Simulation summary

NH₂/NH-terminated β-Si₃N₄(0001) (6.0 and 6.0 nm⁻², respectively), reaction N-H* + SiH2I2 → N-SiHI2* + H2 (first ligand exchange), A_cell = 1.50 nm² | transition-state theory on HSE06-D3(BJ)//r²SCAN+rVV10 (remark: r2SCAN+rVV10 missed its lab check on barriers) | log10(kf/s⁻¹) at 300 °C starting from the adsorbed pre-reaction complex 1.2 | log10(kf/s⁻¹) at 400 °C starting from the adsorbed pre-reaction complex 3.0
amorphous Si₂N₂O surface bearing 1.7 NH₂ groups, 3.4 OH groups and 3.4 NH groups per square nanometer, etch step (*NH)(*O)SiF2 + HF(g) + HF(g) → (*O)SiF3···*NH2 + HF(g) (HF adding across the Si-N back bond, with a second HF as the proton's relay; once the site has reacted with 1 HF), Si center with initial d(Si–F) = 1.58, 1.60 Å, d(Si–O) = 1.62 Å and d(Si–N) = 1.68 Å, cell area 1.18 nm² | transition-state theory on r²SCAN+rVV10 (remark: this method missed its lab check on barriers; a higher saddle may lie on the way; its edge-sharing tetrahedra may be unusually reactive; one patch of a glass that a learned potential made; one site of one small amorphous model; the surface is metastable, as it has a lower form) | log₁₀[k(25 °C)/s⁻¹] for reaction from the adsorbed complex -4.6 | log₁₀[k(250 °C)/s⁻¹] for reaction from the adsorbed complex 2.3 | log₁₀[k(600 °C)/s⁻¹] for reaction from the adsorbed complex 5.9
(2×1) Si(100) with Cl on every dimer atom, one each, etch step (*Ge)SiCl3 + Cl(g) → *Ge• + SiCl4(g) (Cl• breaking the last Si-Ge back bond, from the Si side; once the site has reacted with 2 Cl2; Ge in place of two of the site's Si neighbours), 1.18 nm² slab cell | transition-state theory on HSE06-D3(BJ)//r²SCAN+rVV10 with a CCSD(T) cluster correction (remark: this method missed its lab check on barriers; includes the strain of a crowded layer; semilocal DFT tends to lower or remove radicals' barriers) | log10 of the rate coefficient in s⁻¹ for crossing the activation barrier from the adsorbed state, 25 °C 2.8
otherwise clean Si0.5Ge0.5(001)-2×1, strained to the lattice of Si (−2.0%), reaction Cl* + H* → HCl(g) (recombinative desorption) at the two atoms of one dimer (Ge-Cl and Ge-H), 2.36 nm² cell | transition-state theory on RPBE//r²SCAN+rVV10 (remark: r2SCAN+rVV10 missed its lab check on barriers; one random arrangement of the alloy; the products lie above the transition state; the reference surface relaxed to a lower form) | decadic logarithm of the kinetic constant for passing over the barrier, k in s⁻¹, at 400 °C 2.1 | decadic logarithm of the kinetic constant for passing over the barrier, k in s⁻¹, at 600 °C 4.6 | decadic logarithm of the kinetic constant for passing over the barrier, k in s⁻¹, at 800 °C 6.3 | decadic logarithm of the kinetic constant for passing over the barrier, k in s⁻¹, at 1000 °C 7.4
otherwise clean Si(001)-2×1 in which the first atom's dimer partner is one As atom, reaction Cl* + H* → HCl(g) (recombinative desorption) at neighbouring atoms of two dimers in one row (Si-Cl and Si-H), in-plane supercell area 2.36 nm² | transition-state theory on rev-vdW-DF2//r²SCAN+rVV10 (remark: r2SCAN+rVV10 missed its lab check on barriers; the saddle may be that of another motion) | decadic logarithm of the kinetic constant for passing over the barrier, k in s⁻¹, at 400 °C -5.9 | decadic logarithm of the kinetic constant for passing over the barrier, k in s⁻¹, at 600 °C -1.1 | decadic logarithm of the kinetic constant for passing over the barrier, k in s⁻¹, at 800 °C 1.9 | decadic logarithm of the kinetic constant for passing over the barrier, k in s⁻¹, at 1000 °C 3.9
clean Ge(001)-(2×1), reaction C (second layer) + Ge (top layer) → C (top layer) + Ge (second layer) (direct exchange between the top two layers; the two bonded atoms swap places directly, with no adatom or vacancy to help), in-plane supercell area 2.56 nm² | transition-state theory on r²SCAN+rVV10 (remark: not checked against measurements) | decadic logarithm of the kinetic constant for passing over the barrier, k in s⁻¹, at 300 °C -3.4 | decadic logarithm of the kinetic constant for passing over the barrier, k in s⁻¹, at 400 °C -0.9 | decadic logarithm of the kinetic constant for passing over the barrier, k in s⁻¹, at 500 °C 0.9
α-cristobalite SiO2(101) with 4.9 single silanols per nm², reaction O-HfCl3* + H2Se → O-HfCl2(SeH)* + HCl (co-reactant's ligand exchange; following O-H* + HfCl4 → O-HfCl3* + HCl; the grafted Hf is bonded to one O and one OH of the surface), 1.63 nm² cell | transition-state theory on HSE06-D3(BJ)//r²SCAN+rVV10 (remark: r2SCAN+rVV10 missed its lab check on barriers; a lower path may exist; the products lie above the transition state) | lg(k/s⁻¹), adsorbed state → TS, at 300 °C 4.5 | lg(k/s⁻¹), adsorbed state → TS, at 400 °C 5.6
otherwise clean Ge(001)-2×1, reaction BCl2* → BCl* + Cl* (decomposition of an adsorbed fragment; the group's Cl moves to a surface Ge atom that is two bonds from its site, and its B atom bonds to a surface Ge atom that is two bonds from its site) at the two atoms of one dimer (Ge-BCl2 and Ge-Cl), 2.56 nm² cell | transition-state theory on HSE06-D3(BJ)//r²SCAN+rVV10 (remark: r2SCAN+rVV10 missed its lab check on barriers) | decadic logarithm of the kinetic constant for passing over the barrier, k in s⁻¹, at 300 °C 0.9 | decadic logarithm of the kinetic constant for passing over the barrier, k in s⁻¹, at 400 °C 2.7 | decadic logarithm of the kinetic constant for passing over the barrier, k in s⁻¹, at 500 °C 4.0
otherwise uncovered germanium (001) surface with 2×1 periodicity, reaction SiH2* → SiH* + H* (decomposition of an adsorbed fragment; the group's H moves to a surface Ge atom that is two bonds from its site) bridging the two atoms of one dimer (Ge and Sn), in-plane supercell area 2.56 nm² | transition-state theory on rev-vdW-DF2//r²SCAN+rVV10 (remark: r2SCAN+rVV10 missed its lab check on barriers; the surface rearranged as it relaxed) | log10 k (s⁻¹) for barrier crossing from the initial state of the path, 300 °C 3.8 | log10 k (s⁻¹) for barrier crossing from the initial state of the path, 400 °C 5.2 | log10 k (s⁻¹) for barrier crossing from the initial state of the path, 500 °C 6.2
clean Si(001)-(2×1) with a subsurface Sn atom under the reaction site, reaction SiH4(g) → SiH3* + H* (dissociative adsorption) at the two atoms of one dimer (bare Si and bare Si), in-plane supercell area 2.36 nm² | transition-state theory on HSE06-D3(BJ)//r²SCAN+rVV10 (remark: r2SCAN+rVV10 missed its lab check on barriers) | lg(k/s⁻¹), adsorbed state → TS, at 800 °C 10.9 | lg(k/s⁻¹), adsorbed state → TS, at 1000 °C 11.1
(0001)-oriented Ru surface carrying 25% of a monolayer of O in hcp hollows with 2×2 ordering, reaction Ru(dmbd)(CO)3 → Ru(dmbd)(CO)2* + CO* (dissociative adsorption; dmbd = 2,3-dimethylbutadiene), in-plane supercell area 1.01 nm² | transition-state theory on r²SCAN+rVV10 (remark: this method missed its lab check on barriers) | lg(k/s⁻¹), adsorbed state → TS, at 100 °C 3.0 | lg(k/s⁻¹), adsorbed state → TS, at 200 °C 5.3 | lg(k/s⁻¹), adsorbed state → TS, at 300 °C 6.7 | lg(k/s⁻¹), adsorbed state → TS, at 400 °C 7.8
hydroxylated α-Al2O3(1-102), with 4.1 terminal OH and 4.1 bridging OH per nm², reaction O-H* + HfCl4 → O-HfCl3* + HCl (first ligand exchange), in-plane supercell area 1.22 nm² | transition-state theory on RPBE//r²SCAN+rVV10 (remark: r2SCAN+rVV10 missed its lab check on barriers; the products lie above the transition state) | log10 of the rate constant in s⁻¹ from an intermediate at 100 °C -1.6 | log10 of the rate constant in s⁻¹ from an intermediate at 200 °C 1.7 | log10 of the rate constant in s⁻¹ from an intermediate at 300 °C 3.9 | log10 of the rate constant in s⁻¹ from an intermediate at 400 °C 5.4
AlN(112̄0) surface without adsorbates, reaction Si (adatom) + Al (top layer) → Si (top layer) + Al (adatom) (an adatom's exchange into the top layer), in-plane supercell area 1.07 nm² | transition-state theory on rev-vdW-DF2//r²SCAN+rVV10 (remark: not checked against measurements; its electronic state is in doubt) | decadic logarithm of the kinetic constant for passing over the barrier, k in s⁻¹, at 1100 °C 7.3 | decadic logarithm of the kinetic constant for passing over the barrier, k in s⁻¹, at 1350 °C 8.3 | decadic logarithm of the kinetic constant for passing over the barrier, k in s⁻¹, at 1600 °C 8.9
uncovered Mo(110) surface, reaction F* + SiMe3* → SiMe3F (ligand's removal by a reducing agent's fragment; following SiMe3F → SiMe3* + F*; the grafted Si is bonded to three Mo of the surface), in-plane supercell area 1.12 nm² | transition-state theory on RPBE//r²SCAN+rVV10 (remark: not checked against measurements) | decadic logarithm of the kinetic constant for passing over the barrier, k in s⁻¹, at 100 °C -3.6 | decadic logarithm of the kinetic constant for passing over the barrier, k in s⁻¹, at 200 °C -0.2 | decadic logarithm of the kinetic constant for passing over the barrier, k in s⁻¹, at 300 °C 2.0 | decadic logarithm of the kinetic constant for passing over the barrier, k in s⁻¹, at 400 °C 3.5
am-HfO₂ with 6.7 F per nm² of surface, ligand transfer F* + Zn(C2H5)2 → C2H5* + ZnF(C2H5), which hands C2H5 to a top Hf atom (originally bonded to 5 F and 1 O), 1.19 nm² slab cell | transition-state theory on HSE06-D3(BJ)//r²SCAN+rVV10 (remark: r2SCAN+rVV10 missed its lab check on barriers; a higher saddle may lie on the way; one patch of a glass that a learned potential made; the barrier may be largely the molecule's release from another site; the products lie above the transition state; the surface is metastable, as it has a lower form) | log10 of the rate coefficient in s⁻¹ for crossing the activation barrier from the adsorbed state, 150 °C -4.3 | log10 of the rate coefficient in s⁻¹ for crossing the activation barrier from the adsorbed state, 250 °C -1.3 | log10 of the rate coefficient in s⁻¹ for crossing the activation barrier from the adsorbed state, 350 °C 0.8
clean GaP(110), reaction Mg (adatom) + Ga (top layer) → Mg (top layer) + Ga (adatom) (an adatom's exchange into the top layer), 1.25 nm² cell | transition-state theory on ωB97M-V//r²SCAN+rVV10 (remark: not checked against measurements) | decadic logarithm of the kinetic constant for passing over the barrier, k in s⁻¹, at 400 °C 4.1 | decadic logarithm of the kinetic constant for passing over the barrier, k in s⁻¹, at 550 °C 5.8 | decadic logarithm of the kinetic constant for passing over the barrier, k in s⁻¹, at 700 °C 7.0
clean GaP(110), reaction Si (adatom) + Ga (top layer) → Si (top layer) + Ga (adatom) (an adatom's exchange into the top layer), 1.25 nm² cell | transition-state theory on rev-vdW-DF2//r²SCAN+rVV10 (remark: not checked against measurements) | decadic logarithm of the kinetic constant for passing over the barrier, k in s⁻¹, at 400 °C 9.2 | decadic logarithm of the kinetic constant for passing over the barrier, k in s⁻¹, at 550 °C 9.9 | decadic logarithm of the kinetic constant for passing over the barrier, k in s⁻¹, at 700 °C 10.3
otherwise H-passivated 4H-SiC(0001) surface with bilayer-high steps, reaction C3H8(g) → CH(CH3)2* + H* (dissociative adsorption; CH(CH3)2 goes to the Si atom and H to the C atom) at an atom of a step's edge and the lower terrace's nearest (bare C and bare Si), in-plane supercell area 2.62 nm² | transition-state theory on HSE06-D3(BJ)//r²SCAN+rVV10 (remark: r2SCAN+rVV10 missed its lab check on barriers) | lg(k/s⁻¹), adsorbed state → TS, at 1100 °C 11.9
otherwise clean (2×1)-Si(001) with a lone P atom right below the active site, reaction SiH2* → SiH* + H* (decomposition of an adsorbed fragment; the group's H moves to a surface Si atom that is two bonds from its site) bridging the two atoms of one dimer (Si and Si), in-plane supercell area 2.36 nm² | transition-state theory on HSE06-D3(BJ)//r²SCAN+rVV10 (remark: r2SCAN+rVV10 missed its lab check on barriers) | decadic logarithm of the kinetic constant for passing over the barrier, k in s⁻¹, at 400 °C 7.3 | decadic logarithm of the kinetic constant for passing over the barrier, k in s⁻¹, at 600 °C 8.6 | decadic logarithm of the kinetic constant for passing over the barrier, k in s⁻¹, at 800 °C 9.4 | decadic logarithm of the kinetic constant for passing over the barrier, k in s⁻¹, at 1000 °C 10.0
hydroxylated monoclinic ZrO₂(1̄11) with 4.5 bridging OH/nm², reaction O-H* + Hf(NMe2)4 → O-Hf(NMe2)3* + HNMe2 (first ligand exchange), in-plane supercell area 1.33 nm² | transition-state theory on HSE06-D3(BJ)//r²SCAN+rVV10 (remark: r2SCAN+rVV10 missed its lab check on barriers) | lg(k/s⁻¹), adsorbed state → TS, at 100 °C 11.5 | lg(k/s⁻¹), adsorbed state → TS, at 200 °C 11.9 | lg(k/s⁻¹), adsorbed state → TS, at 300 °C 12.1 | lg(k/s⁻¹), adsorbed state → TS, at 400 °C 12.2
InN(101̄0) surface without adsorbates, reaction Si (adatom) + In (top layer) → Si (top layer) + In (adatom) (an adatom's exchange into the top layer), in-plane supercell area 1.61 nm² | transition-state theory on rev-vdW-DF2//r²SCAN+rVV10 (remark: not checked against measurements; a carrier lies partly on the slab's underside; its electronic state is in doubt) | log10 of the rate constant in s⁻¹ from an intermediate at 400 °C 5.7 | log10 of the rate constant in s⁻¹ from an intermediate at 550 °C 6.9 | log10 of the rate constant in s⁻¹ from an intermediate at 700 °C 7.7
bare β-Ga2O3(010), reaction HfCl4 → HfCl3* + Cl* (dissociative adsorption), 1.37 nm² cell | transition-state theory on r²SCAN+rVV10 (remark: this method missed its lab check on barriers) | lg(k/s⁻¹), adsorbed state → TS, at 100 °C 10.0 | lg(k/s⁻¹), adsorbed state → TS, at 200 °C 10.6 | lg(k/s⁻¹), adsorbed state → TS, at 300 °C 10.9 | lg(k/s⁻¹), adsorbed state → TS, at 400 °C 11.1
unpassivated InP(110) surface, reaction MoO2Cl2 → MoO2Cl* + Cl* (dissociative adsorption), in-plane supercell area 1.47 nm² | transition-state theory on r²SCAN+rVV10 (remark: this method missed its lab check on barriers) | lg(k/s⁻¹), adsorbed state → TS, at 100 °C 11.9 | lg(k/s⁻¹), adsorbed state → TS, at 200 °C 12.0 | lg(k/s⁻¹), adsorbed state → TS, at 300 °C 12.1 | lg(k/s⁻¹), adsorbed state → TS, at 400 °C 12.1
InN(112̄0) surface without adsorbates, reaction Be (adatom) + In (top layer) → Be (top layer) + In (adatom) (an adatom's exchange into the top layer), in-plane supercell area 1.40 nm² | transition-state theory on HSE06-D3(BJ)//r²SCAN+rVV10 (remark: not checked against measurements; its electronic state is in doubt) | decadic logarithm of the kinetic constant for passing over the barrier, k in s⁻¹, at 400 °C 7.3 | decadic logarithm of the kinetic constant for passing over the barrier, k in s⁻¹, at 550 °C 8.3 | decadic logarithm of the kinetic constant for passing over the barrier, k in s⁻¹, at 700 °C 9.0